Calculated properties

1. IrCu3 (Cmmm, #65), at 8 GPa: DFT (r2SCAN) cell volume per atom 12 Å³ per atom
2. Hg2SSe (R-3m): SevenNet-0 (machine-learned potential) cell volume per atom 23 Å³ per atom
3. ordered Sc0.5Ga0.5N (R-3m, #166): DFT (LDA) ρ 5.897 g/cm^3, average nearest-neighbor distance 2.145 Å, length of lattice vector a 3.084 Å, lattice parameter c 14.64 Å, ⟨dNN⟩ (Ga site, 6-fold coordination) 2.131 Å
4. Cr3Se4, sheet, +2% uniaxial strain along a shortest lattice vector, other dimensions held: DFT-PBEsol net magnetic moment μ 1.4 μB per atom
5. ScAgHf2O6 (I-42m, #121): mBJ calculated Eg (direct) 3.678 eV
6. InScAl2N4 (P-42m, #111): PET-OMat-S (machine-learned potential) C44 91.37 GPa, Voigt-Reuss-Hill Poisson ratio ν_VRH 0.293, longitudinal wave speed cL in a polycrystal 7.622 km s⁻¹, shear sound speed (polycrystalline) 4.122 km s⁻¹, elastic-constant Debye temperature TD 584.9 K
7. tungsten diselenide, isolated sheet: PBEsol+SOC IP 4.9 eV
8. RbTlBi2O4 (C2, #5), -2% uniaxial strain along [100]: HSE06@PBE calculated energy band gap 3.1 eV
9. Co3Ag3Sb2 (P4mm, #99): DFT (r2SCAN) (remark: doubtful: it includes the strain energy of another functional's geometry) heat of formation 0.2 eV per atom
10. BaAl2HfO6 (R3): PET-OMat-S (machine-learned potential) incompressibility 141 GPa
11. La3ScIn4 (I4mm, #107): DFT-PBEsol DOS at the Fermi level 1.043 states/eV per atom
12. alpha-CoI2 (P-3m1): DFT-PBEsol (remark: not the ground state) density of states N(E) averaged over approximately EF ± 0.2 eV 2.103 states/eV per atom, average Fermi velocity 0.734 10⁵ m/s, near-EF spin polarization -68.17 %, maximum site-projected spin moment 2.185 μ_B